DFT results

Q: What does HSE06 give for Li2HgSiS3Te (Cm, No. 8)?
A: The avg. NN distance at the Li site (4 neighbors) is 2.507 Å.